DFT results

| Crystal | Symmetry | Method | Remark | Energy of mixing ΔE_mix (reference states: PtCd2 and PtGa2, both in space group Fm-3m) [meV/atom] |
|---|---|---|---|---|
| Pt2Cd3Ga | Pn-3m | GGA-PBEsol | doubtful: the cell and its end members may not have kept one structure | 40.35 |